- Na₈HfSb₄ [Fd3̄m, cubic]: r2SCAN+rVV10 single-axis rms displacement u_rms (Na, 0 K) 0.079 Å, single-axis rms displacement u_rms (Hf, 0 K) 0.034 Å, single-axis rms displacement u_rms (Sb, 0 K) 0.043 Å
- Mg₂ZnSeS₂ [Cmc2₁, orthorhombic]: r2SCAN (remark: signs depend on the cell's orientation) ionic contribution to the Pockels coefficient r42 -0.06 pm/V, ionic contribution to the Pockels coefficient r23 -0.24 pm/V, ionic contribution to the Pockels coefficient r51 -0.18 pm/V, ionic contribution to the Pockels coefficient r33 0.54 pm/V, ionic contribution to the Pockels coefficient r13 -0.31 pm/V